Computed values

Compound & Space group & System & Theory & Remark & Substitution energy [eV] \\
\hline
ordered Sn$_{0.6}$Ge$_{0.4}$ & F222, No. 22 & Al-on-Sn substitution (Al$_\text{Sn}$) (site 2 of 3), 1 out of 18 & DFT-PBEsol & - & 0.1 \\
MgMoN2 & P63/mmc & Ru substituting for Mg, 1 in 8 & r2SCAN+rVV10 & - & 5.0 \\
Al$_4$CuPt$_3$Ca$_2$ & C222, No. 21 & Ni-on-Al substitution (Ni$_\text{Al}$) (site 1 of 3), 1 out of 12 & PET-OMat-S (machine-learned potential) & - & 1.4 \\
Zr$_6$HfC$_2$N$_5$ & Imm2, No. 44 & O-on-C substitution (O$_\text{C}$) (next to 2 Hf and 4 Zr), 1 out of 4 & hybrid DFT (HSE06) & doubtful: it includes the strain energy of another functional's geometry & -2.8 \\
Mo$_5$Nb$_2$Ti & I4/mmm, No. 139 & Hf-on-Ti substitution (Hf$_\text{Ti}$), 1 out of 4 & SevenNet-l3i5 (machine-learned potential) & - & 0.4 \\
NbAlSr$_2$O$_6$ & Fm$\bar{3}$m, No. 225 & As-on-Nb substitution (As$_\text{Nb}$), 1 out of 4 & r2SCAN+D3(BJ)-ATM & doubtful: it includes the strain energy of another functional's geometry & 6.0 \\
NiIrGe$_2$Si$_2$ & R$\bar{3}$m, No. 166 & Al-on-Ge substitution (Al$_\text{Ge}$), 1 out of 8 & TM & doubtful: it includes the strain energy of another functional's geometry & -0.7 \\
TaIrSi & Pnma & Sb substituting for Si, 1 in 8 & DFT (r2SCAN) & - & 3.0 \\